Computed values

At the r2SCAN+D3(BJ) level, a sheet of TaMoS2Se2 (P2/m) (2 layers) shows a near-Fermi-level density of states (DOS, window half-width ≈ 0.2 eV) of 0.490 states/eV per atom.